DFT results

HSE06 on r²SCAN geometries run on amorphous InGaZnO4 with a low mass density of 4.75 g cm⁻³, O atom (bonded to 1 In and 2 Zn; 3.29 Å from the defect) at an O vacancy holding two H (charge 0; as two H on metals; the missing O was bonded to 2 In and 1 Ga; nearest metals Ga at 1.9 Å, In at 2.3 Å, In at 2.3 Å, In at 3.5 Å and Zn at 4.0 Å) (remark: such values missed their lab check; a learned potential made the glass) finished: quadrupole coupling C_Q of ¹⁷O = 3.10 MHz
LAK on r²SCAN geometries run on amorphous phase of In-Ga-Zn-O with 3:1:1 cation stoichiometry, O atom (bonded to 1 In, 1 Ga and 2 Zn; 2.57 Å from the defect) at an O vacancy holding one H (charge -1; as H on metal; the missing O was bonded to 2 In and 1 Zn; nearest metals In at 1.6 Å, In at 2.1 Å, In at 2.2 Å, Zn at 2.6 Å and Zn at 3.1 Å) (remark: such values missed their lab check; a learned potential made the glass; it may ionize in a larger cell; metals trap two of the electrons, and in HSE06 such forms are almost never as stable as charge +1) finished: quadrupole coupling C_Q of ¹⁷O = -3.20 MHz
r2SCAN run on amorphous In-Ga-Zn oxide (In:Ga:Zn = 2:1:1), O atom (bonded to 1 In and 2 Ga; 3.27 Å from the defect) at an O vacancy (charge 0; the missing O was bonded to 1 Ga and 2 Zn; nearest metals Ga at 1.6 Å, Zn at 1.6 Å, Zn at 2.8 Å, Zn at 3.0 Å and Zn at 3.3 Å) (remark: such values missed their lab check; a learned potential made the glass) finished: quadrupole coupling C_Q of ¹⁷O = 5.19 MHz, field-gradient asymmetry η = 0.14
HSE06 on r²SCAN geometries run on amorphous phase of In-Ga-Zn-O with 4:2:3 cation stoichiometry, O atom (bonded to 1 In and 2 Ga; 2.81 Å from the defect) at interstitial H (charge -1; as a hydroxyl; nearest metals In at 2.4 Å, In at 2.5 Å, Ga at 2.9 Å, Ga at 2.9 Å and In at 3.1 Å) (remark: such values missed their lab check; a learned potential made the glass; it may ionize in a larger cell; metals trap two of the electrons, and in HSE06 such forms are almost never as stable as charge +1; includes a lasting rearrangement of the glass) finished: quadrupole coupling C_Q of ¹⁷O = 6.10 MHz